Task: estimate the r2SCAN+U result for KNi4O8 in R-3m (remark: the magnetic order is undecided).
Answer: net magnetic moment 0.1 μB per atom

Task: estimate the r2SCAN+U result for a (111)-oriented Ni2Y2O7 surface in Fd-3m (non-spin-polarized) (remark: may be polar).
Answer: surface energy 1.4 J/m²

Q: What does r2SCAN give for Nb3ZrC4 in R-3m?
A: The bulk modulus is 291 GPa.

Task: estimate the r2SCAN+rVV10 result for a (51-2)-oriented Sc3KO5 surface in C2/m.
Answer: surface energy 1.0 J/m²

Q: What does r2SCAN give for KTlSn2O3 in P213?
A: The volume is 22 Å³ per atom.

Task: estimate the r2SCAN result for WAlO4 in C2/m.
Answer: density 7.69 g/cm³, energy above competing phases -16 meV/atom and cohesive energy 6.53 eV/atom
Experimentally, it has a density of 7.69 g/cm³ (single crystal).

Q: What does r2SCAN give for a (104)-oriented AlRuFeV surface in P4/nmm?
A: The surface energy is 2.6 J/m².

Task: estimate the r2SCAN result for PmCeN2 in Fd-3m.
Answer: bulk modulus 135 GPa

Q: What does r2SCAN give for W7In8Se22 in P-6?
A: The calculated band gap is 0.3 eV.

Task: estimate the r2SCAN result for RuPrGe in P4/nmm.
Answer: formation energy -0.7 eV per atom

Q: What does PBEsol give for CaGaAlSi in P-3m1?
A: The mean energy of a set of vacancies is 1.80 eV.

Q: What does r2SCAN give for a (100)-oriented Ga2Sr2O5 surface in P21/c (remark: perhaps lowered by a distortion)?
A: The surface energy is 0.8 J/m².

Q: What does HSE06 give for Cd3Ba2O5 in Immm?
A: The calculated least direct gap is 2.25 eV and the calculated band gap with spin-orbit coupling is 1.60 eV.

Q: What does r2SCAN give for a (100)-oriented AlInBr4 surface in Pnna?
A: The surface energy is 0.1 J/m².

Task: estimate the r2SCAN+rVV10 result for MoTeF12 in P21/m.
Answer: volume 14 Å³ per atom

Q: What does r2SCAN give for calcio-olivine (C2S)?
A: The density is 2.98 g/cm³, the energy above competing phases is -24 meV/atom and the cohesive energy is 6.20 eV/atom.
Experiment gives it a density of 2.96 g/cm³ (γ, powder, X-ray diffraction).